Simulation summary

LAK on r2SCAN geometries predicts that an O atom (neighbours Zn at 1.91 Å (which has 3 O), Zn at 2.06 Å (4 O), In at 2.11 Å (6 O), In at 2.17 Å (6 O); 3.09 Å from the defect) at an O vacancy with one H 2.8 Å away (charge 0; as H on metal; the missing O was bonded to 1 Ga and 3 Zn; the metals nearest to the vacant site are Zn at 1.9 Å, In at 2.2 Å, Zn at 2.6 Å, Zn at 2.7 Å and Zn at 3.1 Å) in amorphous InGaZnO4 generated with a cooling rate of 3 K/ps (remark: not checked against measurements; a learned potential made the glass; it may ionize in a larger cell; this form is never the stable one in HSE06) has a ¹⁷O isotropic hyperfine coupling constant of -50.4 MHz, a ¹⁷O HFC tensor principal value of least magnitude of -43.1 MHz, an intermediate-magnitude principal component of the oxygen-17 hyperfine interaction of -43.2 MHz and a ¹⁷O hyperfine coupling A_zz (largest-magnitude principal value) of -64.8 MHz.

HSE06 on r2SCAN geometries predicts that an O atom (neighbours Ga at 1.86 Å (which has 4 O), Ga at 1.98 Å (5 O), Zn at 2.02 Å (3 O); 2.98 Å from the defect) at an O vacancy holding one H (charge 0; as H on metal; the missing O was bonded to 1 Ga and 3 Zn; nearest metals Ga at 2.0 Å, Zn at 2.0 Å, Zn at 2.3 Å, Zn at 2.4 Å and Ga at 3.6 Å) in amorphous ternary oxide containing gallium and zinc in a mole ratio of 1 to 2 (remark: not checked against measurements; a learned potential made the glass; this form is never the stable one in HSE06) has a ¹⁷O isotropic hyperfine coupling constant of -52.4 MHz, a ¹⁷O HFC tensor principal value of least magnitude of -42.5 MHz, an intermediate-magnitude principal component of the oxygen-17 hyperfine interaction of -42.8 MHz and a ¹⁷O hyperfine coupling A_zz (largest-magnitude principal value) of -71.9 MHz.

HSE06 on r2SCAN geometries gives an O atom (neighbours Ga at 1.87 Å (which has 5 O), In at 2.23 Å (6 O), In at 2.27 Å (6 O), In at 2.53 Å (4 O); 2.65 Å from the defect) at an O vacancy holding one H (charge 0; as H on metal; the missing O was bonded to 2 In and 1 Ga; nearest metals In at 2.0 Å, Ga at 2.2 Å, Ga at 2.9 Å, In at 3.3 Å and In at 3.6 Å) in amorphous ternary oxide containing indium and gallium in a mole ratio of 3 to 1 (remark: not checked against measurements; a learned potential made the glass; it may ionize in a larger cell; this form is never the stable one in HSE06) a ¹⁷O isotropic hyperfine coupling constant of -84.0 MHz, a ¹⁷O HFC tensor principal value of least magnitude of -76.0 MHz, an intermediate-magnitude principal component of the oxygen-17 hyperfine interaction of -76.0 MHz and a ¹⁷O hyperfine coupling A_zz (largest-magnitude principal value) of -102 MHz.

DFT-r2SCAN predicts that an O atom (neighbours Ga at 1.86 Å (which has 3 O), Ga at 1.90 Å (4 O), In at 2.48 Å (5 O); 3.23 Å from the defect) at an O vacancy holding one H (charge 0; as H on metal; the missing O was bonded to 1 In, 2 Ga and 1 Zn; nearest metals Ga at 1.9 Å, Zn at 2.1 Å, Ga at 2.5 Å, In at 2.7 Å and Ga at 3.3 Å) in non-crystalline In–Ga–Zn oxide with [In]:[Ga]:[Zn] = 2:3:1 (remark: not checked against measurements; a learned potential made the glass; it may ionize in a larger cell; this form is never the stable one in HSE06) has a ¹⁷O isotropic hyperfine coupling constant of -102 MHz, a ¹⁷O HFC tensor principal value of least magnitude of -89.0 MHz, an intermediate-magnitude principal component of the oxygen-17 hyperfine interaction of -90.0 MHz and a ¹⁷O hyperfine coupling A_zz (largest-magnitude principal value) of -128 MHz.

DFT-r2SCAN predicts that an O atom (neighbours In at 2.06 Å (which has 4 O), In at 2.12 Å (5 O), In at 2.15 Å (6 O); 2.56 Å from the defect) at an O vacancy with one H 2.3 Å away (charge 0; as H on metal; the missing O was bonded to 3 In; the metals nearest to the vacant site are In at 1.9 Å, In at 2.1 Å, In at 2.2 Å, In at 2.9 Å and In at 3.3 Å) in amorphous In-Zn oxide (In:Zn = 5:1) (remark: not checked against measurements; a learned potential made the glass; it may ionize in a larger cell; this form is never the stable one in HSE06) has a ¹⁷O isotropic hyperfine coupling constant of -66.0 MHz, a ¹⁷O HFC tensor principal value of least magnitude of -51.0 MHz, an intermediate-magnitude principal component of the oxygen-17 hyperfine interaction of -51.0 MHz and a ¹⁷O hyperfine coupling A_zz (largest-magnitude principal value) of -98.0 MHz.

LAK on r2SCAN geometries gives an O atom (neighbours Ga at 1.93 Å (which has 3 O), In at 2.15 Å (6 O), In at 2.22 Å (5 O); 2.9 Å from the defect) at an O vacancy holding one H (charge 0; as H on metal; the missing O was bonded to 1 In, 2 Ga and 1 Zn; nearest metals Ga at 1.8 Å, In at 1.9 Å, Zn at 2.6 Å, Ga at 2.6 Å and In at 3.6 Å) in non-crystalline In–Ga–Zn oxide with [In]:[Ga]:[Zn] = 1:2:1 (remark: not checked against measurements; a learned potential made the glass; this form is never the stable one in HSE06) a ¹⁷O isotropic hyperfine coupling constant of -63.4 MHz, a ¹⁷O HFC tensor principal value of least magnitude of -49.5 MHz, an intermediate-magnitude principal component of the oxygen-17 hyperfine interaction of -49.8 MHz and a ¹⁷O hyperfine coupling A_zz (largest-magnitude principal value) of -91.0 MHz.